compound  space group  case  functional  remark  surface energy per unit area [J m⁻²]
ZrMoIr$_2$Si$_2$(010) surface  Pmc2$_1$, #26  7.2 Å thick layer  r2SCAN+rVV10  doubtful: it includes the strain energy of another functional's geometry  2.92
Ga3Al2P5  Cm  (010) surface, 7.7 Å film  GGA-PBE  doubtful: it includes the strain energy of another functional's geometry  0.79